{"compound": "bilayer of GaSe-type GaInS2 (S-In-Ga-S from the bottom) on PtSe2 sliding from AbC AccA to AbC BaaB stacking", "system": "sites lettered from the bottom, anions in capitals, strained to a common lattice", "method": "r2SCAN+rVV10", "remark": "not checked against measurements; the shear stress is rough", "peak interlayer shear stress (out of AbC BaaB stacking) [MPa]": 333}